Computed values

formula; case; method; remark; result
amorphous InGaZnO4; "In atom (neighbours O at 2.13, 2.16, 2.17, 2.23, 2.26 and 2.36 Å; nearest metal Zn at 3.14 Å; 3.94 Å from the defect) at an O vacancy (charge +1; the missing O was bonded to 2 Ga and 1 Zn; nearest metals Ga at 1.7 Å, Ga at 1.8 Å, Zn at 2.0 Å, In at 3.7 Å and Zn at 3.8 Å)"; LAK on r²SCAN geometries; "not checked against measurements; a learned potential made the glass; the isotropic part lacks core polarization; this form is never the stable one in HSE06"; "a_iso(¹¹⁵In) 242 MHz; principal value of A(¹¹⁵In) with the smallest magnitude 233 MHz; intermediate-magnitude principal value of the ¹¹⁵In hyperfine tensor 234 MHz; strongest principal hyperfine coupling to the indium-115 nucleus 260 MHz"
reaction Ru(C2H5)Cp(CO)2* → Ru(C2H5)Cp(CO)* + CO* on Ru(10-11); -; harmonic transition-state theory on r²SCAN+rVV10//rev-vdW-DF2; "the same calculation in rev-vdW-DF2 missed its lab check on barriers; the saddle is mainly another motion than the bond's breaking"; "decadic logarithm of the forward rate coefficient in s⁻¹ at 200 °C 10.8; decadic logarithm of the forward rate coefficient in s⁻¹ at 300 °C 11.1; decadic logarithm of the forward rate coefficient in s⁻¹ at 400 °C 11.4; log10 of the reactive sticking probability at 300 °C 0.0"
(101)-oriented α-cristobalite SiO2 with a single-silanol surface concentration of 4.9 × 10¹⁴ cm⁻²; "surface O atom (bonded to Si, and to Hf of the adsorbate; 0.4 Å below the adsorbate-free surface's top heavy atom) beside the adsorbed product of the step Hf-O-H* + ZrCl4 → Hf-O-ZrCl3* + HCl (earlier: HfCl4 binds at O-H and loses Cl as HCl, then H2O replaces the grafted group's Cl with OH, releasing HCl (three times)), coverage 0.61 per nm²"; HSE06 ΔSCF on r²SCAN+rVV10 geometries; "its lab check passed, but had no case like this; the product may have lower forms"; "O 1s BE (vs. E_vac of the adsorbate-free surface, one-point calibration to experiment) 537.37 eV; XPS chemical shift of O 1s from the substrate component -0.58 eV"